[r²SCAN+rVV10 with HSE06 band edges] hexagonal LiPd (10-11) contact on trigonal SrMg2Sb2 (0001) (remark: this method failed a lab check: a barrier's change between two metals on one substrate): barrier height ΦBn = 0.32 eV, barrier height ΦBp = 0.98 eV
[r²SCAN+rVV10 with HSE06 band edges] hexagonal NbN (10-10) contact on rhombohedral KPrS2 (10-14) (remark: this method failed a lab check: a barrier's change between two metals on one substrate; 4f levels left out): barrier height ΦBn = 1.69 eV, barrier height ΦBp = 1.39 eV